DFT results

With DFT-HSE06, we obtain for Li2TiF6 (space group P42/mnm) a calculated lowest direct band-gap energy E_dir of 6.697 eV.
With DFT-PBEsol, we obtain for sodalite-type magnesium oxide a calculated lowest direct band-gap energy E_dir of 2.800 eV. When MgO (Fm-3m) is measured, the band gap is 7.7 eV (approximate).
Calculations on SnGeSeTe (space group R3m, rhombohedral) with DFT-HSE06 yield a calculated lowest direct band-gap energy E_dir of 0.778 eV.
With GW (G₀W₀@PBE), we obtain for AlB2N3 (space group Fmm2) (at 2 GPa) a calculated lowest direct band-gap energy E_dir of 4.975 eV.
Calculations on diamond cubic silicon with GFN1-xTB (tight binding) yield a calculated lowest direct band-gap energy E_dir of 1.198 eV. When it is measured, the smallest direct gap is 3.4 eV (300 K).
With PBE+D3(BJ), we obtain for S (space group P3121) (+1.5% biaxial strain in the (0001) plane) a calculated lowest direct band-gap energy E_dir of 2.278 eV.
With DFT-r2SCAN, we obtain for TiSn3S8 (space group R-3m, rhombohedral) (+2% uniaxial strain along [1-100]) a calculated lowest direct band-gap energy E_dir of 0.883 eV.
Calculations on BaReH9 (space group P63/mmc) with HSE06@PBE yield a calculated lowest direct band-gap energy E_dir of 4.959 eV.